r2SCAN run on Tc2O3F3 (space group R-3, no. 148) finished: Tc 4d orbital occupancy per atom = 4.7, occupied Tc 4d band center relative to the Fermi level = -4.30 eV, O 2p orbital occupancy per atom = 4.7, occupied O 2p band center relative to the Fermi level = -5.13 eV, F 2p orbital occupancy per atom = 5.6, occupied F 2p band center relative to the Fermi level = -5.60 eV
r2SCAN run on La-Ru-Ag compound La3Ru2Ag (space group P4/mmm, no. 123) finished: lightness (L*) = 79, colour parameter a* = -1, CIELAB b* (+ yellow, − blue) = -1, CIELAB chroma C* = 2
r2SCAN run on Rh10BP4 (space group R-3m, no. 166) finished: interband contribution to ε_2 at 3 eV = 8.6, interband contribution to ε_2 at 5 eV = 11
r2SCAN run on platinum gallium germanide Pt3Ga2Ge (space group P21/m, no. 11) finished: ρλ along the worst axis = 41.6 ×10⁻¹⁶ Ω m²
HSE06 run on iron rhodium chloride Fe2RhCl8 (space group Cm, no. 8) finished: calculated bandgap energy = 1.3 eV
r2SCAN run on K3Sc(BO3)2 (space group P-3m1) finished: average partial charge on potassium by Bader partitioning = 0.84 e, average partial charge on scandium by Bader partitioning = 2.16 e, average partial charge on boron by Bader partitioning = 2.39 e, average partial charge on oxygen by Bader partitioning = -1.58 e
r2SCAN run on K3In(IO3)6 (space group P-1, no. 2) finished: K 3p orbital occupancy per atom = 6.0, normalized first moment of the occupied K 3p projected density of states about the VBM = -10.92 eV, In 5s orbital occupancy per atom = 0.5, normalized first moment of the occupied In 5s projected density of states about the VBM = -5.50 eV, In 5p orbital occupancy per atom = 0.8, normalized first moment of the occupied In 5p projected density of states about the VBM = -3.95 eV
r2SCAN run on YNi2Al (space group P63/mmc) finished: bulk elastic modulus = 98 GPa
r2SCAN run on Mg-Au-In compound Mg5Au3In (space group P63/mcm, no. 193) finished: bulk elastic modulus = 72 GPa
r2SCAN run on K2YbP4O12 (space group I-4, no. 82) finished: formation enthalpy = -2.6 eV per atom
r2SCAN+rVV10 run on MgGe2Br6 (space group C2/m, no. 12) finished: zz component of the Mg electric-field-gradient tensor in its principal axis system = -0.42 ×10²¹ V/m², electric field gradient asymmetry η at the magnesium nucleus = 0.61, magnitude of the Mg quadrupole coupling constant = 2.03 MHz, maximum magnesium nuclear quadrupole resonance (NQR) frequency = 0.574 MHz, zz component of the Ge electric-field-gradient tensor in its principal axis system = 0.68 ×10²¹ V/m², electric field gradient asymmetry η at the germanium nucleus = 0.38
r2SCAN+rVV10 run on TaMoSe2S2 (space group P-6m2, no. 187) finished: PDOS(E_F) of tantalum 5d orbitals per eV per atom of Ta = 1.40, PDOS(E_F) of molybdenum 4d orbitals per eV per atom of Mo = 0.24, PDOS(E_F) of selenium 4p orbitals per eV per atom of Se = 0.054, PDOS(E_F) of sulfur 3p orbitals per eV per atom of S = 0.20
r2SCAN run on thallium molybdenum sulfide Tl2Mo9S11 (space group R-3, no. 148) finished: volumetric mass density = 5.97 g cm⁻³
r2SCAN+rVV10 run on RbGdTeSe (space group R3m, no. 160) finished: formation enthalpy = -1.8 eV per atom
r2SCAN+rVV10 run on CsRbGeS3 (space group C2/m, no. 12) finished: B/G ratio = 2.11, speed of longitudinal sound waves = 3.05 km s⁻¹, transverse elastic wave velocity v_t = 1.64 km s⁻¹, average speed of sound = 1.83 km s⁻¹, Debye temperature θ_D = 173 K, amorphous limit of the lattice thermal conductivity = 0.35 W/(m·K)
r2SCAN+U run on SrCu(SO4)2 (space group P-1, no. 2) finished: average spin moment m_s per Cu site including the moments it induces = 1 μB
r2SCAN run on W-Pd-Cu compound WPd2Cu (space group P4/mmm, no. 123) finished: first-neighbor distance r(Pd–Cu) = 2.65 Å, first-neighbor distance r(W–Pd) = 2.75 Å
r2SCAN+rVV10 run on PdGe3Te4 (space group Imm2, no. 44) finished: PDOS(E_F) of palladium 4d orbitals per eV per atom of Pd = 0.43, PDOS(E_F) of germanium 4s orbitals per eV per atom of Ge = 0.053, PDOS(E_F) of germanium 4p orbitals per eV per atom of Ge = 0.14, PDOS(E_F) of tellurium 5s orbitals per eV per atom of Te = 0.020, PDOS(E_F) of tellurium 5p orbitals per eV per atom of Te = 0.26
r2SCAN run on La-Ru-Ga compound La3Ru2Ga3 (space group C2/m, no. 12) finished: PDOS(E_F) of lanthanum 5d orbitals per eV per atom of La = 0.38, PDOS(E_F) of lanthanum 4f orbitals per eV per atom of La = 0.078, PDOS(E_F) of ruthenium 4d orbitals per eV per atom of Ru = 0.58, PDOS(E_F) of gallium 4s orbitals per eV per atom of Ga = 0.039, PDOS(E_F) of gallium 4p orbitals per eV per atom of Ga = 0.40
r2SCAN shifted to the HSE06 gap with spin–orbit coupling run on Sb2Te2S (space group Pnma) finished: calculated absorption onset relative to the band gap = 0.08 eV, direct absorption edge (α = 10 μm⁻¹) = 0.52 eV, α_dir(589 nm) = 62 per μm, ideal solar cell efficiency η (thickness L = 0.5 μm, direct absorption) = 7.5 %
HSE06 run on nickel aluminum sulfide NiAl2S4 (space group P4122, no. 91) finished: calculated bandgap energy = 2.7 eV
r2SCAN+rVV10 run on ordered TaTe0.5S1.5 (space group Imm2, no. 44) finished: real part of the dielectric function at 633 nm = 7.0, imaginary part of the dielectric constant at a wavelength of 633 nm = 2.1
r2SCAN run on Sr-Cu-Zn compound SrCu2Zn9 (space group I41/amd, no. 141) finished: zz component of the Sr electric-field-gradient tensor in its principal axis system = -0.26 ×10²¹ V/m², electric field gradient asymmetry η at the strontium nucleus = 0.00, magnitude of the Sr quadrupole coupling constant = 1.92 MHz, maximum strontium nuclear quadrupole resonance (NQR) frequency = 0.320 MHz, zz component of the Cu electric-field-gradient tensor in its principal axis system = 2.33 ×10²¹ V/m², electric field gradient asymmetry η at the copper nucleus = 0.44
r2SCAN run on Ba4ScPu3O12 (space group Im-3m) finished: site-projected magnetic moment of Pu = 3.29 μB